{"compound": "gaseous RhS2", "system": "name: rhodium disulfide", "method": "ωB97M-V//ωB97X-D3(BJ)", "remark": "not checked against measurements; a ground state's spin is unsure; spin-contaminated; lacks the spin-orbit correction", "anion VDE [eV]": 3.01}
{"compound": "CoSi2(111) (bare, Si-Co-Si termination)", "system": "surface Co atom (bonded to 7 Si, and to Ge of the adsorbate; 0.5 Å below the adsorbate-free surface's top heavy atom) beside reacted GeH4 (split into GeH2 (on Co and Si) and 2 × H (on Si)), 0.91 nm⁻² coverage", "method": "RPBE ΔSCF on r2SCAN+rVV10 geometries", "remark": "its lab check passed, but had no case like this; other products may be lower", "Co 2p3/2 binding energy shift relative to the substrate peak [eV]": 0.08}
{"compound": "amorphous In2O3", "system": "In atom (bonded to 6 O; 3.60 Å from the defect) at interstitial H (charge -1; as H on metal; nearest metals In at 1.8 Å, In at 1.9 Å, In at 3.2 Å, In at 3.3 Å and In at 3.4 Å)", "method": "HSE06 on r2SCAN geometries", "remark": "such values missed their lab check, which had only other elements; a learned potential made the glass; usually not the lowest form at this charge; includes a lasting rearrangement of the glass", "C_Q (e²qQ/h) of ¹¹⁵In [MHz]": -264}
{"compound": "an O vacancy holding one H in amorphous InGaZnO4 (cooled at 3 K/ps)", "system": "mean over sites", "method": "HISS", "remark": "a learned potential made the glass; not checked against measurements; leaves out levels buried in the valence band, so may be too shallow; some of its traps are shallow in r2SCAN, and may ionise in a larger cell", "occupied Kohn–Sham defect level relative to the CBM, q = -1 [eV]": -1.62}
{"compound": "NbF2Cl2⁻ formation by electron attachment to gas-phase NbF2Cl3 with loss of a neutral chlorine atom", "method": "r2SCAN-D4//ωB97X-D3(BJ)", "remark": "not checked against measurements; a ground state's spin is unsure", "thermochemical threshold Eth(0 K) [eV]": 1.77}
{"compound": "SiBr4 on Si-terminated hexagonal MoSi2(10-11)", "method": "detailed balance with unit sticking on rev-vdW-DF2", "remark": "this method missed its lab check on binding energies", "log10(k_des/s⁻¹) at 200 °C": 11.6, "log10(k_des/s⁻¹) at 300 °C": 12.4, "log10(k_des/s⁻¹) at 400 °C": 12.9}
{"compound": "cubic Cu2O (copper oxide)", "space_group": "No. 224", "method": "RPBE//rev-vdW-DF2", "remark": "not checked against measurements", "harmonic-phonon reaction enthalpy for formation from solid Cu and O2 gas (298 K, 1 bar) [eV atom⁻¹]": -0.323}
{"compound": "bare Si(100) in the p(2×2) buckled-dimer reconstruction", "system": "C atom (bonded to O and Cr; one of 5 alike) of intact adsorbed Cr(CO)6, 0.85 nm⁻² coverage", "method": "r2SCAN ΔSCF on r2SCAN+rVV10 geometries", "remark": "not checked against measurements", "initial-state part of the C 1s shift (relative to C bonded to O and Cr in gaseous Cr(CO)6) [eV]": 0.08}